Compound	Space group	Functional	Convex hull distance ΔE_hull [meV/atom]	Atomisation energy per atom [eV per atom]	Volumetric mass density [g cm⁻³]
C6H5F3N2OS	Pnma, #62	r2SCAN+rVV10	234	4.78	1.84